Computed values

Calculations on CaNi2F6 (P-31m) with r2SCAN+U yield a shear modulus of 35 GPa and a Young's modulus of 92 GPa.

Calculations on SrPb₂SnTe₄ (P4/mmm) with r2SCAN+rVV10 yield a computed band gap of 0.88 eV.

Calculations on ZnBeTe₂ (I4̄2d) with r2SCAN yield a density of 5.37 g/cm³, an energy above competing phases of 7 meV/atom and a cohesive energy of 2.96 eV/atom.

Calculations on SiC₄N₄H₁₀ (P2₁) with r2SCAN yield a formation energy of -0.10 eV per atom.